DFT results

DFT (r2SCAN) run on wurtzite gallium(III) nitride, vacancy-assisted diffusion of substitutional S on N sites, doubly positive (remark: The guest and the vacancy have formal charges of one sign, so they may repel, and be kept together only by the definition) finished: migration barrier within the (0 0 1) plane = 4.17 eV, maximum E_saddle among steps that move the dopant = 4.06 eV, upper bound on the 3D migration barrier = 4.41 eV